Computed values

At the DFT (r2SCAN) level, MnPtSb6 (space group C2/m) shows a D_calc of 7.64 g/cm3, an energy relative to competing phases of 47 meV per atom, a cohesive energy per atom of 3.23 eV per atom and an electronic density of states at the Fermi level N(EF) of 0.40 per eV per atom.
According to r²SCAN+rVV10, A15 Ti3Pt has an enthalpy of formation of -0.7 eV per atom.
At the DFT (r2SCAN) level, the (111) Ti3Ta2B6 surface (space group Cmmm) shows a workfunction of 4.3 eV.
At the strained cells' stresses (r²SCAN) level, SrBiO3 (space group R3) shows a longitudinal elastic modulus (AMSET input) of 143 GPa.